DFT results

r2SCAN+U gives triclinic Co$_3$W(PO$_4$)$_6$ [P1, #1] a W-site V$_{zz}$ of -3.66 ×10²¹ V/m² and an EFG asymmetry parameter η at the W site of 0.64.
DFT-r2SCAN gives Ni2CuSb [Fm-3m] a L* value of 69, an a* value of -11, a CIELAB b* of -10 and a C* (CIELAB color) of 15.
DFT-r2SCAN predicts that orthorhombic La$_4$PdSn$_8$ [Pmm2, #25] has a worst-axis ρ$_{0λ}$ of 108 ×10⁻¹⁶ Ω m².
r2SCAN+rVV10 gives monoclinic Y$_6$BiSb$_3$Te$_2$ [C2/m, #12] an Y 4d partial density of states at the Fermi level per eV per Y atom of 0.52, a Bi 6s partial density of states at the Fermi level per eV per Bi atom of 0.003, a Bi 6p partial density of states at the Fermi level per eV per Bi atom of 0.090, a Sb 5s partial density of states at the Fermi level per eV per Sb atom of 0.003, a Sb 5p partial density of states at the Fermi level per eV per Sb atom of 0.075 and a Te 5s partial density of states at the Fermi level per eV per Te atom of 0.003.
DFT-r2SCAN predicts that monoclinic AcCuIO$_6$ [C2, #5] has a volume magnetization μ$_{0M}$ of 0.091 T.
DFT-r2SCAN gives trigonal Ba$_3$ScIr$_2$O$_9$ [P$\bar{3}$m1, #164] a 5p-projected electron count per Ba site in the occupied bands of 5.9, a barium 5p band centre (filled states only, Fermi level at zero) of -11.87 eV, a 3d-projected electron count per Sc site in the occupied bands of 1.3, a scandium 3d band centre (filled states only, Fermi level at zero) of -4.14 eV, a 5d-projected electron count per Ir site in the occupied bands of 6.5 and an iridium 5d band centre (filled states only, Fermi level at zero) of -4.38 eV.
DFT-r2SCAN predicts that tetragonal CoCu$_3$Be$_4$ [P4/mmm, #123] has a volume-normalized absorption cross section of a small nanosphere in water (400–700 nm) of 26 μm²/μm³ and a volume-normalized absorption cross section of a small nanosphere in water (700–1350 nm) of 2.8 μm²/μm³.
r2SCAN+U predicts that triclinic SrCuMg(PO$_4$)$_2$ [P$\bar{1}$, #2] has an abs(C$_Q$) for Cu of 93.1 MHz, a highest-frequency Cu NQR line of 46.6 MHz, a Mg-site V$_{zz}$ of -1.56 ×10²¹ V/m², an EFG asymmetry parameter η at the Mg site of 0.10, an abs(C$_Q$) for Mg of 7.50 MHz and a highest-frequency Mg NQR line of 2.25 MHz.
DFT-r2SCAN gives monoclinic Ti$_2$Nb$_2$In [C2/m, #12] a magnetic moment of 0.43 μB per atom.
DFT-r2SCAN gives tetragonal NiRhPdSn [I$\bar{4}$m2, #119] a worst-axis ρ$_{0λ}$ of 20.2 ×10⁻¹⁶ Ω m².
DFT-r2SCAN gives monoclinic Zr$_4$Fe$_2$Ga$_5$ [P2/m, #10] a V/N of 17.6 Å³ per atom.
DFT-r2SCAN gives tetragonal Fe$_5$GaGe$_2$ [I4/mmm, #139] a C11 of 263 GPa, a C12 of 48.7 GPa, a C13 of 97.5 GPa, a C33 of 196 GPa, a C44 of 68.5 GPa and a C66 of 28.2 GPa.